DFT results

crystal	system	method	remark	Gibbs energy barrier at 25 °C (largest rise from the reactants or any minimum reached first) [kJ/mol]
the aqueous oxidation of the Si-Si bond of SiH(SiH3)(OH)-SiH3 (a cluster model of silicon) by ClO⁻	3 further explicit waters, etchant at 1 mol/L, a second alternative to the lowest path found, multistep oxidation	PBE0-D3(BJ)/SMD//B3LYP-D4	this method missed its lab check; only the oxidant's O transfer was searched, and its Cl transfer may be much faster	41.0